Simulation summary

monoclinic HfO2 in P21/c, Mg on Hf's site next to interstitial Cu, charge +2, spin 1/2, about C1 symmetry | DFT-HSE06 | net spin on all the Cu atoms 0.00 electrons | net spin on all the Hf atoms -0.03 electrons | net spin on all the Mg atoms 0.00 electrons | net spin on all the O atoms 1.03 electrons